First-principles data

Experiment gives Cu2O (Pn-3m) at ambient pressure a band gap of 2.1 eV (298 K). With DFT-PBEsol, we obtain for cuprite Cu2O (at 6 GPa) a calculated bandgap energy of 0.65 eV.
With MACE-MPA-0 (machine-learned potential), we obtain for B2 AlIr (No. 221) (at 6 GPa) an atomic volume of 13.3 Å³/atom.